Calculated properties

[RPBE//rev-vdW-DF2] CHC-covered Ru(10-15), slab area 1.35 × 10⁻¹⁴ cm² per cell: average formation energy per adsorbate at a coverage of 8.9 nm⁻², relative to gas-phase CH4 and H2 = 2.97 eV
[r2SCAN+rVV10//rev-vdW-DF2] adlayer of MoCp on Si-terminated hexagonal MoSi2(10-11), slab area 1.78 × 10⁻¹⁴ cm² per cell (remark: not checked against measurements; may be too high, as it was run without spin): mean formation energy per adsorbate at 0.6 per nm², against Mo(s), CH4(g) and H2(g) = 4.78 eV, mean formation energy per adsorbate at 1.1 per nm², against Mo(s), CH4(g) and H2(g) = 4.83 eV, mean formation energy per adsorbate at 1.7 per nm², against Mo(s), CH4(g) and H2(g) = 4.86 eV
[rev-vdW-DF2] CH3O-covered Mo(321), slab area 1.11 × 10⁻¹⁴ cm² per cell (remark: the surface itself rearranges; at best metastable in rev-vdW-DF2; a forced packing, past saturation): adlayer energy of formation normalized per adsorbate, 14.4 adsorbates per nm², reference gases CH4, H2O and H2 = 0.67 eV